Formula & Space group & Case & Theory & Remark & Result \\
\hline
alpha-quartz GeO2 & P3121, #152 & interstitial vanadium atom, most stable configuration on the diffusion path & HSE06 & a rival form or path lies close; not checked against measurements & relaxation volume in charge state +2 with the Fermi level at the valence band maximum 6.8 Å³; defect relaxation volume in charge state +2 at EF = E_CBM 24.8 Å³ \\
hexagonal GaN & - & Li_Ga–Ge_Ga center, charge +1, spin 1, about C1 symmetry, nucleus: Li with 4 N at 1.92 to 2.33 Å, part of the defect, 2.33 Å from the atom with the most spin & HSE06 & - & isotropic HFCC of ⁷Li -2.64 MHz; lithium-7 axial hyperfine parameter (A∥ − a_iso)/2 -1.57 MHz; quadrupole coupling constant χ(⁷Li) 0.37 MHz; asymmetry of the EFG tensor 0.50; Voronoi atomic spin population ρ 0.065 electrons; spin-up minus spin-down p occupation in the atom's PAW sphere 0.006 electrons \\
α-cristobalite SiO2(101) surface with 4.9 single silanol groups per nm² & - & Cl atom (in Cl3H2NTa; bonded to Ta; accepting an H bond from O; one of 3 alike) of the adsorbed product of the step O-TaCl4* + NH3 → O-TaCl3(NH2)* + HCl (earlier: TaCl5 binds at O-H and loses Cl as HCl), adsorbate coverage of 0.61 per nm² & HSE06 ΔSCF on r²SCAN+rVV10 geometries & not checked against measurements; the product may have lower forms & Cl 2p3/2 BE shift from the 5-atom average of Cl bonded to Ta in gas-phase TaCl5 -1.37 eV \\
(001)-oriented polar orthorhombic Hf0.5Zr0.5O2 (space group Pca2_1) between short-circuited (110)-oriented molybdenum electrodes & - & 8 cation planes thick, ordered alloy, bcc Mo strained to fit the film, abrupt single-domain model, polarization counted from cubic fluorite, polarized from bottom to top, with one added H atom in the top electrode, one per 79 Å², neutral cell & r²SCAN+rVV10 & not checked against measurements & relaxed separation between the added H and the closest Mo 1.84 Å \\
reaction Hf(cyclo[CCHCHCHCH])(NH)* → Hf(cyclo[CCHCHCHCH])* + NH* on Hf/N-terminated HfN(100) & - & - & harmonic transition-state theory on optB88-vdW//rev-vdW-DF2 & the same calculation in rev-vdW-DF2 missed its lab check on barriers & base-10 logarithm of the forward reaction rate constant in s⁻¹ at 200 °C -12.4; base-10 logarithm of the forward reaction rate constant in s⁻¹ at 300 °C -8.1; base-10 logarithm of the forward reaction rate constant in s⁻¹ at 400 °C -5.1; log10 of the reverse rate constant in s⁻¹ at 300 °C, per site at unit coverages 9.1 \\
amorphous In-Ga-Zn oxide (In:Ga:Zn = 2:1:3) & - & O atom (neighbours Zn at 1.90 Å (which has 4 O), Zn at 1.95 Å (4 O), Zn at 1.96 Å (4 O), In at 2.16 Å (6 O); 2.7 Å from the defect) at an O vacancy holding one H (charge -1; as H on metal; the missing O was bonded to 2 In, 1 Ga and 1 Zn; nearest metals In at 1.8 Å, In at 2.2 Å, Ga at 2.4 Å, Zn at 2.8 Å and Zn at 3.4 Å) & r2SCAN & not checked against measurements; a learned potential made the glass; it may ionize in a larger cell; metals trap two of the electrons, and in HSE06 such forms are almost never as stable as charge +1; includes a lasting rearrangement of the glass; without the cell's charged background, about 0.2 eV higher per unit of positive charge; with the core hole its sign may differ & O 1s XPS binding energy shift (initial-state approximation) referenced to the mean of all O sites in the defect-free film 0.10 eV; initial-state O 1s core-level shift (CLS) from the same atom's binding energy in the pristine structure -0.40 eV \\
Ga-Zn-O in the amorphous phase (Ga:Zn at. ratio 1:2) & - & O atom (bonded to 1 Ga and 3 Zn; 3.90 Å from the defect) at an O vacancy holding one H (charge -1; as H on metal; the missing O was bonded to 1 Ga and 3 Zn; nearest metals Zn at 1.7 Å, Ga at 1.9 Å, Zn at 1.9 Å, Zn at 2.0 Å and Zn at 3.5 Å) & HSE06 on r²SCAN geometries & such values missed their lab check; a learned potential made the glass; it may ionize in a larger cell; metals trap two of the electrons, and in HSE06 such forms are almost never as stable as charge +1 & ¹⁷O quadrupole coupling C_Q (eQV_zz/h) 2.97 MHz \\
fluorosilicate glass (SiOF) with 7% F (modelled as Si36F8O68) & - & reaction Si-O + H2S → Si-SH + H-O of one molecule with one Si-O bond, at one 1.62 Å bond picked as typical, with the attacked Si bonded to 4 O, and the leaving O to 2 Si at an angle of 142° to the bond & r²SCAN on r²SCAN+rVV10 geometries & barely checked against measurements; the glass is a bond-switching model; probably about 0.2 eV too low, to judge by coupled cluster on molecules & TS energy (relative to the isolated molecule and bare glass) 2.52 eV; ΔE‡ relative to the molecule's lowest minimum beside the bond 2.69 eV \\
interstitial nitrogen just below the Co/Si-terminated (100) surface of CoSi & - & 10.3 N/nm² adlayer (8 per cell), weakest-bound atom placed in its most stable position 2.15 to 4.3 Å beneath the surface, all others adsorbed & RPBE on rescaled rev-vdW-DF2 geometries & the same calculation in rev-vdW-DF2 missed its lab check on pure metals; a whole plane shifted sideways, so it may depend on the slab's size; metastable, as a structure with a displaced host atom lies over 1 eV lower; reference state: metastable, as a structure with another adatom moved lies over 1 eV lower & energy relative to the N adatom 1.75 eV \\
wurtzite AlN & - & Mg_Al–Mg_Al center, charge +1, spin 3/2, about C1 symmetry, nucleus: N with 2 Al at 1.87 to 1.88 Å and 2 Mg at 2.05 to 2.09 Å, with the most spin & HSE06 & - & spin-up minus spin-down p occupation in the atom's PAW sphere 0.451 electrons \\
fluorinated (-111) surface of monoclinic HfO2 with 18.3 fluorine atoms per square nanometer & - & one impact of a neutral 25 eV Ar atom, incident at 30° from the normal, on a line that passes 1.72 Å from F 1.0 Å above the top and 1.09 Å from Hf 0.5 Å below the top, slab at 0 K, at the moment of the greatest force on the projectile & r²SCAN+rVV10 on r²SCAN geometries & not checked against measurements; one trajectory, not a mean & PE vs. resting slab + distant projectile 9.56 eV \\
rutile SnO2 & P42/mnm & N on O's site next to Zn on Sn's site, charge 0, spin 1/2, about C1 symmetry, nucleus: Sn with 6 O at 2.02 to 2.27 Å, 3.12 Å from the atom with the most spin & r²SCAN on HSE06 geometries & the isotropic part lacks core polarization & a_iso(¹¹⁹Sn) -258 MHz; axial component b of the tin-119 hyperfine tensor (A∥ = A_iso + 2b) -16.1 MHz \\
amorphous mixed oxide of indium, gallium and zinc in the atomic proportions 3:2:1 & - & Ga atom (bonded to 5 O; 2.55 Å from the defect) at an O vacancy holding one H (charge +1; as H on metal; the missing O was bonded to 1 In, 1 Ga and 2 Zn; nearest metals In at 2.0 Å, Zn at 2.1 Å, Zn at 2.3 Å, Ga at 2.5 Å and In at 3.6 Å) & HSE06 on r²SCAN geometries & such values missed their lab check; a learned potential made the glass; includes a lasting rearrangement of the glass & ⁷¹Ga quadrupole coupling constant (C_Q) -15.2 MHz \\
gaseous InOBr & - & name: bromooxoindium & binary-encounter-Bethe (BEB) theory on G0W0 levels//ωB97X-D3(BJ) & this method missed its lab check & maximum total EI cross section 10.1 Å² \\
vapor-phase conversion of TiHI3 and SiH4 into TiH2I2 and SiH3I by exchange of ligands & - & - & r²SCAN-D4//ωB97X-D3(BJ) & not checked against measurements; the saddle lies below the separated products & activation enthalpy at 298 K relative to the separated reactants on the singlet surface 72.3 kJ mol⁻¹ \\
gaseous NiMe2(tmeda) & - & name: dimethyl(tetramethylethylenediamine)nickel & G0W0@ωB97X-D3(BJ)//ωB97X-D3(BJ) & not checked against measurements & ionization energy of occupied level 1, counted from the highest, degenerate levels grouped 6.0 eV; ionization energy of occupied level 2, counted from the highest, degenerate levels grouped 6.4 eV; ionization energy of occupied level 3, counted from the highest, degenerate levels grouped 7.4 eV; ionization energy of occupied level 4, counted from the highest, degenerate levels grouped 7.8 eV; ionization energy of occupied level 5, counted from the highest, degenerate levels grouped 7.9 eV; ionization energy of occupied level 6, counted from the highest, degenerate levels grouped 10.2 eV \\
product complex of the gas-phase protolysis Hf(N(CH3)2)3Cp + N2H4 → Hf(N(CH3)2)2(NH2NH)Cp + HN(CH3)2 & - & multiplicity = 1 & r²SCAN-D4//ωB97X-D3(BJ) & not checked against measurements & enthalpy relative to the separated reactants at 298 K -56.8 kJ mol⁻¹ \\
4H-CSi & - & C_i–Mg_Si center, Si(k) site, total magnetization 1 μ_B (q = -1) and 0 μ_B (q = -2) & HSE06 & - & ΔQ (-1/-2) 0.87 amu^½ Å; maximum atomic displacement between charge states -1 and -2 0.08 Å \\
gas-phase reaction MoH2Cp2 + C6H5OH → MoH2(OC6H5)Cp + CpH & - & second reactant: a molecular model of a phenolic hydroxyl; surface modeled: an oxidised carbon mask, or a resist & ωB97X-D3(BJ) & - & Mo–C bond distance (reacting bond, first reactant) 2.22 Å; Mayer bond order in reactant 1 of the Mo–C bond involved in the reaction 2.41; net charge on the Mo atom in reactant 1 by Hirshfeld partitioning 0.35 e; internuclear distance of the reacting H–O bond in the second reactant 0.96 Å; MBO of the reacting H–O bond in reactant 2 0.96 \\
HfO4Zr & Pc, #7 & F_O–C_O center, polar orthorhombic phase, Hf and Zr in alternate (001) planes, charge 0, spin 1/2, on the O site with 1 Hf and 2 Zr at a mean 2.11 Å and the O site with 2 Hf and 2 Zr at a mean 2.19 Å, about C1 symmetry, nucleus: O with 2 Hf at 2.07 to 2.12 Å and 1 Zr at 2.14 Å, 4.3 Å from the atom with the most spin & r²SCAN on HSE06 geometries & this charge is never the stable one & quadrupolar coupling constant χ of oxygen-17 1.65 MHz; Voronoi atomic spin population ρ 0.020 electrons \\
amorphous SiOCN with 11 at.% H (Si40O40N18C10H14 model) & - & reaction Si-N + H2S → Si-SH + H-N of one molecule with one Si-N bond, product, representative 1.81 Å bond, attacked Si with 2 O + 2 N neighbours, leaving N with 3 Si neighbours at 106° and 127° to the bond & r²SCAN+rVV10 & the glass is a bond-switching model & r(Si_attacked–N_leaving) 2.85 Å; Si(attacked)–S(molecule) distance 2.21 Å; r(S_mol···H_transferred) 1.94 Å; N···H distance (leaving atom to transferred atom) 1.03 Å \\
the reaction Co(acac)3* → Co(CH3C(O)CHC(CH2)O)(acac)2* + H* on Si-terminated CoSi2(111) precovered with 2.0 N(CH3)2 per nm² & - & 1.49 nm² cell, acac: acetylacetonate & r²SCAN+rVV10//rev-vdW-DF2 & the same calculation in rev-vdW-DF2 missed its lab check on clean surfaces' barriers & activation energy (Ea) relative to the adsorbed reactant state 1.35 eV; transition-state level on the energy profile, with the gas-phase reactant as zero 0.31 eV \\
cation-codoped polar orthorhombic Hf0.5Zr0.5O2 containing Zn (3.12% of cation sites) and W (3.12% of cation sites) & - & no applied stress, one SQS realization with cell contents Hf15Zr15ZnWO64 & PBEsol & not checked against measurements & a-axis lattice parameter 5.239 Å; lattice constant b 5.026 Å; lattice constant c 5.053 Å \\
(-111) surface of monoclinic ZrO2, hydroxylated with 4.5 bridging OH per nm² & - & reaction O-H* + AlEt3 → O-AlEt2* + C2H6 (first ligand exchange), 1.33 nm² supercell & RPBE//r²SCAN+rVV10 & not checked against measurements & reaction energy after byproduct desorption, relative to the separated reactants -2.12 eV; energy of reaction with all products still adsorbed, relative to the isolated reactants -1.97 eV; desorption energy E_des of the gaseous product -0.14 eV \\
hexagonal La2O3 & - & C_O center, net magnetization 2 μB (q = +2), 1 μB (q = +1) & HSE06 & one charge is never the lowest (negative U); such values missed their lab check & E_rel (q = +2, from the q = +1 geometry) 1.03 eV; S (q = +2, from the q = +1 geometry) 36; ħΩ (charge +2, +2/+1 configuration coordinate) 24 meV; E_rel (q = +1, from the q = +2 geometry) 1.04 eV; S (q = +1, from the q = +2 geometry) 36; ħΩ (charge +1, +2/+1 configuration coordinate) 23 meV \\
Si dangling bond (backed by three O) with added F near the interface of nitrided SiO2 on Si(110) & - & 6.1 Å from interface 1 on the amorphous SiO2 side & HSE06 & one site in one model; the site was built around H, so may be tight; a lower structure may be missing; not checked against measurements & F binding energy (positive if bound) relative to interstitial F 5.9 Å into amorphous SiO2, Fermi level at the VBM of Si 3.92 eV; F binding energy, EF at the center of the Si band gap, reference interstitial F 5.9 Å into amorphous SiO2, positive when bound 3.72 eV; EB for F relative to F_i 5.9 Å into a-SiO2 (EF at Si CBM, EB > 0 bound) 3.16 eV \\
Ga-Zn-O in the amorphous phase (Ga:Zn at. ratio 5:1) & - & O atom (bonded to 3 Ga; to 3 Ga and 1 Zn without the defect; 3.06 Å from the defect) at an O vacancy (charge 0; the missing O was bonded to 2 Ga and 1 Zn; nearest metals Ga at 1.3 Å, Zn at 1.8 Å, Ga at 2.4 Å, Ga at 2.9 Å and Zn at 3.5 Å) & HSE06 on r²SCAN geometries & such values missed their lab check; a learned potential made the glass & ¹⁷O quadrupole coupling C_Q (eQV_zz/h) 3.93 MHz \\
Al(CH3CH(CH2)CH3)3Cl adsorbed on Al/Cu-terminated η2-CuAl(001) (axes b < c < a) & - & - & rev-vdW-DF2 & this method missed its lab check & formation energy taking Al(s), CH4(g), HCl(g) and H2(g) as the reference states 4.57 eV \\
gaseous AlH(NMe2) & - & name: (dimethylamido)hydridoaluminium & binary-encounter-Bethe (BEB) theory on G0W0 levels//ωB97X-D3(BJ) & not checked against measurements & energy of the electron-impact ionisation cross-section maximum 66 eV \\
CH3CH2CH2CH3 on Rh(100) & - & - & detailed balance with unit sticking on r²SCAN+rVV10//rev-vdW-DF2 & the same calculation in rev-vdW-DF2 missed its lab check on binding energies & log10 of the desorption rate constant in s⁻¹ at 200 °C 7.8; log10 of the desorption rate constant in s⁻¹ at 300 °C 9.1; log10 of the desorption rate constant in s⁻¹ at 400 °C 10.0 \\
fully NH-covered TiN(111), with NH on the N sites that continue the bulk lattice & - & surface N atom (bonded to 3 Ti, and to Ti of the adsorbate; level with the adsorbate-free surface's top heavy atom) beside the adsorbed product of the step N-H* + TiI4 → N-TiI3* + HI, adsorbate coverage of 1.08 per nm² & r²SCAN on r²SCAN+rVV10 geometries & an idealized termination; the product may have lower forms & ground-state QTAIM charge of N -1.49 e; QTAIM charge of N in the presence of the core hole, including the hole's charge -1.32 e \\
H_i point defect near the interface of a-Al2O3 on a-Si3N4 & - & host a-Si3N4, depth from interface 2: 2.4 Å, bonded neighbors: 1 N at q = +1, 1 Si at q = -1 & TASK & one site in one model; shallow levels aren't counted; its depth differs with its charge & stable defect charge at EF − EV = 0, with EV that of a-Si3N4 1 e; q at EF = E_CBM of amorphous Si3N4 -1 e \\